First-principles data

Crystal; Symmetry; Case; Theory; Remark; Result
VPt2S3Se3; Cm; 2D sheet, 2L; r2SCAN+D3(BJ); doubtful; electron affinity χ 4.9 eV
Ti8Sn; I4/mmm; neutral Ti vacancy (next to 2 Sn and 10 Ti), titanium-rich, 27 atoms/cell; DFT (r2SCAN); -; ΔEf 1.9 eV
MnTiF6; Fm-3m; -; r2SCAN+rVV10; -; highest spin magnetic moment among all atomic sites 4.391 Bohr magnetons
Fe2Ga2S5; P6_3/mmc; -; r2SCAN+rVV10; not the ground state; "lattice constant a 3.600 Å; cell length c 30.16 Å; density 4.037 g/cm3; mean nearest-neighbour distance 2.317 Å; average layer-to-layer distance 15.08 Å"
LaAg2Sn (10-10); P6_3/mmc; 12.4 Å thick film; DFT (r2SCAN); -; "mean nearest-neighbour distance 2.926 Å; film thickness measured between the outermost atomic centers 10.78 Å; shortest interatomic contact 2.843 Å"
AgPt3Au4Al8; P1; -; PET-OMat-S (machine-learned potential); -; "G_VRH 37.17 GPa; isotropic Young's modulus in the Voigt–Reuss–Hill (VRH) scheme 100.3 GPa; maximum zone-centre phonon frequency ω_max of the modelled cell 341.9 cm-1; Voigt-Reuss-Hill Poisson ratio ν_VRH 0.349; polycrystalline P-wave velocity 3.932 km/s; aggregate shear-wave velocity VS 1.896 km/s"
PtS2; P63mc; sheet, 4 layers; r2SCAN+D3(BJ); -; cleaving energy 0.4 J/m²
LiCaGaF6; P312; (11-20) surface, 10.2 Å film; DFT (r2SCAN); -; electron affinity χ 2.7 eV
BaCuMnSe3; Cmcm; -; hybrid DFT (HSE06); -; "near-Fermi-level density of states (DOS, window half-width ≈ 0.4 eV) 0.335 states/eV per atom; spin polarisation near the Fermi level 81.99 %; highest spin magnetic moment among all atomic sites 4.413 Bohr magnetons"
SrGe2P2; R-3m; -; rVV10; -; "elastic tensor component C44 40.11 GPa; Voigt-Reuss-Hill Poisson ratio ν_VRH 0.201"
CrSeI; Pmmn; 2D sheet, 3L; r2SCAN+rVV10; -; cleaving energy 0.3 J/m²
AmOBr; -; substitutional Y on the Am site in a sheet, Y doping level: 12.5%; hybrid DFT (HSE06); -; "net spin magnetic moment per cell 42 Bohr magnetons; highest spin magnetic moment among all atomic sites 5.974 Bohr magnetons"
CrPd2Au6; C2/m; (100) surface, 11.5 Å film; TASK; not the ground state; "near-Fermi-level density of states (DOS, window half-width ≈ 0.2 eV) 0.337 states/eV per atom; spin polarisation near the Fermi level 28.80 %; highest spin magnetic moment among all atomic sites 4.005 Bohr magnetons"
MoCrPt14; P4/mmm; neutral Cr on the Pt site (site 1 of 5), 32-atom cell, chemical potentials of the pure elements; DFT (r2SCAN); -; ΔEf -1.3 eV
Pd2Ga2Al; P-3m1; (11-20) surface, 8.4 Å film; PET-OMat-S (machine-learned potential); -; specific surface energy 1.0 J/m²
Zr4FeRu3Co16; P-43m; -; MACE-MPA-0 (machine-learned potential); -; incompressibility 177 GPa
HgGa2Se2; C2/m; -; DFT (r2SCAN); -; harmonic mean of the directional hole effective masses 0.298 m_0
Al2B2N3As (010); Cm; 6.6 Å thick film; BLYP; -; electron affinity χ 3.3 eV
KGeH3; P2_1/m; -; DFT (PBEsol); -; "aggregate shear-wave velocity VS 1.868 km/s; elastic Debye temperature θD 245.0 K"
Fe3As; P6_3/mmc; -; DFT (r2SCAN); -; total magnetic moment per atom 2.1 μ_B/atom
Sc2Te3 (100); Fddd; 8.1 Å thick film; mBEEF; -; computed Eg^dir 0.864 eV
MgAlFe2Ni4C2; I4/mmm; -; DFT (r2SCAN); -; volume 10 Å³/atom
Mn2Co3NiAu2N; Fmm2; -; optB88-vdW; -; total magnetic moment per atom 1.1 μ_B/atom
FeCo3Pt; P2_1/m; -; PET-OMat-S (machine-learned potential); -; volume 12 Å³/atom
Ir2RhAl4; P2/m; -; DFT (r2SCAN); -; "density 9.578 g/cm3; mean nearest-neighbour distance 2.512 Å; lattice constant a 7.161 Å; b 4.204 Å; cell length c 7.288 Å; conventional-cell β 109.8 °"
SmTlS2; R-3m; substitutional Bi on the Sm site, 1 out of 7; DFT (r2SCAN); doubtful: the cells may be in different spin or electronic states, so their differences needn't come from the stated change; "near-Fermi-level density of states (DOS, window half-width ≈ 0.4 eV) 0.402 states/eV per atom; spin polarisation near the Fermi level 83.09 %; net spin magnetic moment per cell 30.18 Bohr magnetons; highest spin magnetic moment among all atomic sites 4.998 Bohr magnetons"
VGe2 (100); I4/mmm; 4.9 Å thick film; WC; doubtful: it includes the strain energy of another functional's geometry; specific surface energy 1.8 J/m²
InB4N4P; R3m; neutral N on the P site, 40-atom cell, chemical potentials of the pure elements; WC; doubtful: it includes the strain energy of another functional's geometry; ΔEf -2.3 eV
CrCuAl; P4/nmm; neutral Cu on the Al site, 24-atom cell, chemical potentials of the pure elements; r2SCAN+rVV10; doubtful: the cells may be in different spin or electronic states, so their differences needn't come from the stated change; ΔEf -0.1 eV
BiSb2GaSe6; Cm; 2D sheet, 2L; HSEsol+SOC; -; computed band-gap energy 0.8 eV
RhAs3; Im-3; Ru substituting for Rh, 1 in 8; mBEEF; doubtful: it includes the strain energy of another functional's geometry; ΔE_sub 0.8 eV
MgSn4Te5 (11-20); R-3m; 8.8 Å thick film; hybrid DFT (HSE06); -; electron affinity χ 3.7 eV